Computed values

| Crystal | Symmetry | Functional | ΔHf [eV per atom] |
|---|---|---|---|
| Hg2SO3F4 | P21/c | HSE06+D3 | -1.40 |
| Zn3Hf | Pm-3m | r2SCAN | -0.22 |